Computed values

HfZr2Au (P4mm) was studied in r²SCAN, where its avg. Bader charge (Hf) equals 0.47 e, its avg. Bader charge (Zr) equals 0.52 e and its avg. Bader charge (Au) equals -1.51 e.

Ti15TaO32 (P-4m2) was studied in r2SCAN+U, where its avg. Bader charge (Ti) equals 2.40 e, its avg. Bader charge (Ta) equals 3.04 e and its avg. Bader charge (O) equals -1.22 e.

Zn₃CuPd₁₂ (#123) was studied in r²SCAN, where its avg. Bader charge (Pd) equals -0.17 e, its avg. Bader charge (Cu) equals 0.32 e and its avg. Bader charge (Zn) equals 0.58 e.

RhSrGe (#129) was studied in r2SCAN+rVV10, where its avg. Bader charge (Sr) equals 1.23 e, its avg. Bader charge (Rh) equals -0.63 e and its avg. Bader charge (Ge) equals -0.59 e.

GaZnRh (#12) was studied in r²SCAN, where its avg. Bader charge (Rh) equals -0.73 e, its avg. Bader charge (Zn) equals 0.27 e and its avg. Bader charge (Ga) equals 0.46 e.

Within r²SCAN, Al₄Nb₂La (#139) is found to have an avg. Bader charge (La) of 1.24 e, an avg. Bader charge (Nb) of 0.09 e and an avg. Bader charge (Al) of -0.36 e.

Within r²SCAN, HfCu₂TeS₂ (#12) is found to have an avg. Bader charge (Cu) of 0.36 e, an avg. Bader charge (Hf) of 2.00 e, an avg. Bader charge (Te) of -0.76 e and an avg. Bader charge (S) of -0.98 e.

Within r2SCAN+U, CrYGeO₅ (#55) is found to have an avg. Bader charge (Y) of 2.29 e, an avg. Bader charge (Cr) of 1.87 e, an avg. Bader charge (Ge) of 2.49 e and an avg. Bader charge (O) of -1.33 e.

Within r²SCAN, HfZr2Pt2 (P4/mbm) is found to have an avg. Bader charge (Hf) of 0.97 e, an avg. Bader charge (Zr) of 1.63 e and an avg. Bader charge (Pt) of -2.11 e.

Sc2HfNi3 (Cmmm) was studied in r²SCAN, where its avg. Bader charge (Sc) equals 1.50 e, its avg. Bader charge (Hf) equals 1.41 e and its avg. Bader charge (Ni) equals -1.47 e.

Cu₃Li₂KAs₂ (#166) was studied in r²SCAN, where its avg. Bader charge (K) equals 0.77 e, its avg. Bader charge (Li) equals 0.89 e, its avg. Bader charge (Cu) equals -0.11 e and its avg. Bader charge (As) equals -1.11 e.

Within r²SCAN, NiCa₃P₂ (#62) is found to have an avg. Bader charge (Ca) of 1.36 e, an avg. Bader charge (Ni) of -0.48 e and an avg. Bader charge (P) of -1.80 e.